Calculations on LaLuIr4B4N2 (No. 65) with DFT-LDA (remark: doubtful: it includes the strain energy of another functional's geometry) yield an energy of mixing from LaIr2B2N and LuIr2B2N in the I4/mmm structure of 6.127 meV/atom.